Task: estimate the r2SCAN+U result for SrLa2Cr2O7 (space group I4/mmm).
Answer: elastic constant (C11) 318 GPa, elastic constant (C12) 77.9 GPa, elastic constant (C13) 105 GPa, elastic constant (C33) 301 GPa, elastic constant (C44) 87.5 GPa and elastic constant (C66) 85.0 GPa

Task: estimate the r2SCAN+rVV10 result for HfGe2F8 (space group C2/m, #12) (remark: elastically unstable).
Answer: elastic constant (C46) 7.1 GPa

Task: estimate the r2SCAN+rVV10 result for Hg3ZrS2Cl6 (space group P21/c, #14).
Answer: elastic constant (C44) 12.1 GPa, elastic constant (C55) 12.3 GPa, elastic constant (C66) 15.4 GPa, elastic constant (C15) -4.3 GPa, elastic constant (C25) -8.3 GPa and elastic constant (C35) 2.1 GPa

Task: estimate the r²SCAN result for Y2Si2O7 (space group P21/m).
Answer: elastic constant (C11) 180 GPa, elastic constant (C12) 109 GPa, elastic constant (C13) 83.7 GPa, elastic constant (C22) 201 GPa, elastic constant (C23) 68.5 GPa and elastic constant (C33) 229 GPa

Task: estimate the r2SCAN+U result for SrLaMnTiO6 (space group P1, #1).
Answer: elastic constant (C44) 78.0 GPa, elastic constant (C55) 78.7 GPa, elastic constant (C66) 87.5 GPa, elastic constant (C14) -15.5 GPa, elastic constant (C15) -8.3 GPa and elastic constant (C16) 9.6 GPa

Q: What does r2SCAN+rVV10 give for CuC6H8O4·2H2O (space group P-1)?
A: The elastic constant (C44) is 18.7 GPa, the elastic constant (C55) is 19.8 GPa, the elastic constant (C66) is 10.4 GPa, the elastic constant (C14) is -8.3 GPa, the elastic constant (C15) is 9.1 GPa and the elastic constant (C16) is -2.5 GPa.

Q: What does r²SCAN give for Sc6InGa2 (space group Immm, #71)?
A: The elastic constant (C11) is 126 GPa, the elastic constant (C12) is 40.8 GPa, the elastic constant (C13) is 45.2 GPa, the elastic constant (C22) is 124 GPa, the elastic constant (C23) is 48.4 GPa and the elastic constant (C33) is 129 GPa.

Task: estimate the r²SCAN result for La7PN5 (space group Cmcm, #63).
Answer: elastic constant (C44) 44.1 GPa, elastic constant (C55) 52.8 GPa and elastic constant (C66) 54.2 GPa

Q: What does r²SCAN give for Ba4ZrN4 (space group P-1, #2)?
A: The elastic constant (C11) is 90.6 GPa, the elastic constant (C12) is 42.5 GPa, the elastic constant (C13) is 43.1 GPa, the elastic constant (C22) is 80.9 GPa, the elastic constant (C23) is 46.8 GPa and the elastic constant (C33) is 92.5 GPa.

Task: estimate the r2SCAN+rVV10 result for C2H3KN4O4 (space group P21/c, #14).
Answer: elastic constant (C44) 14.8 GPa, elastic constant (C55) 13.3 GPa, elastic constant (C66) 13.0 GPa, elastic constant (C15) 2.6 GPa, elastic constant (C25) -1.6 GPa and elastic constant (C35) 0.2 GPa

Q: What does r²SCAN give for Nb4GaAlC2 (space group P-6m2, #187)?
A: The elastic constant (C11) is 325 GPa, the elastic constant (C12) is 99.4 GPa, the elastic constant (C13) is 132 GPa, the elastic constant (C33) is 305 GPa and the elastic constant (C44) is 143 GPa.

Task: estimate the r²SCAN result for La3BiCu2O8 (space group P4mm, #99).
Answer: elastic constant (C11) 236 GPa, elastic constant (C12) 141 GPa, elastic constant (C13) 72.6 GPa, elastic constant (C33) 203 GPa, elastic constant (C44) 37.7 GPa and elastic constant (C66) 107 GPa

Q: What does r²SCAN give for PtAgZn4 (space group C2/m)?
A: The elastic constant (C11) is 191 GPa, the elastic constant (C12) is 93.6 GPa, the elastic constant (C13) is 94.5 GPa, the elastic constant (C22) is 175 GPa, the elastic constant (C23) is 110 GPa and the elastic constant (C33) is 167 GPa.

Task: estimate the r²SCAN result for Ag2SnF6 (space group P21/c, #14).
Answer: elastic constant (C46) 0.2 GPa

Task: estimate the r²SCAN result for AuGeS (space group Pmn21, #31).
Answer: elastic constant (C11) 110 GPa, elastic constant (C12) 69.4 GPa, elastic constant (C13) 66.1 GPa, elastic constant (C22) 117 GPa, elastic constant (C23) 74.9 GPa and elastic constant (C33) 149 GPa

Task: estimate the r2SCAN+U result for YBi3Cr4O12 (space group Pm, #6).
Answer: elastic constant (C11) 307 GPa, elastic constant (C12) 129 GPa, elastic constant (C13) 158 GPa, elastic constant (C22) 335 GPa, elastic constant (C23) 125 GPa and elastic constant (C33) 284 GPa

Q: What does r2SCAN+rVV10 give for CdZnTe2 (space group R3m, #160)?
A: The elastic constant (C11) is 72.5 GPa, the elastic constant (C12) is 32.7 GPa, the elastic constant (C13) is 30.5 GPa, the elastic constant (C33) is 83.8 GPa, the elastic constant (C44) is 15.6 GPa and the elastic constant (C14) is -6.3 GPa.

Q: What does r2SCAN+rVV10 give for C4H14O8P2Zn (space group C2/c, #15)?
A: The elastic constant (C44) is 13.7 GPa, the elastic constant (C55) is 14.8 GPa, the elastic constant (C66) is 8.6 GPa, the elastic constant (C15) is -23.1 GPa, the elastic constant (C25) is -5.3 GPa and the elastic constant (C35) is -4.1 GPa.

Q: What does r²SCAN give for Ag2CrF8 (space group P-1)?
A: The elastic constant (C11) is 184 GPa, the elastic constant (C12) is 33.5 GPa, the elastic constant (C13) is 17.4 GPa, the elastic constant (C22) is 69.4 GPa, the elastic constant (C23) is 57.6 GPa and the elastic constant (C33) is 157 GPa.

Q: What does r²SCAN give for Zr3MnN (space group Cmcm)?
A: The elastic constant (C44) is 81.2 GPa, the elastic constant (C55) is 75.5 GPa and the elastic constant (C66) is 81.9 GPa.

Task: estimate the r²SCAN result for Ba3NiC4 (space group C2/m, #12).
Answer: elastic constant (C46) 10.6 GPa

Q: What does r²SCAN give for NaGaSi2O6 clinopyroxene?
A: The elastic constant (C46) is 11.6 GPa.

Task: estimate the r²SCAN result for CrB-type YGe (space group Cmcm).
Answer: elastic constant (C11) 162 GPa, elastic constant (C12) 36.9 GPa, elastic constant (C13) 72.3 GPa, elastic constant (C22) 193 GPa, elastic constant (C23) 18.6 GPa and elastic constant (C33) 157 GPa

Task: estimate the r2SCAN+rVV10 result for InSbSe3 (space group Pnma, #62).
Answer: elastic constant (C11) 45.7 GPa, elastic constant (C12) 28.0 GPa, elastic constant (C13) 23.0 GPa, elastic constant (C22) 75.3 GPa, elastic constant (C23) 17.1 GPa and elastic constant (C33) 32.4 GPa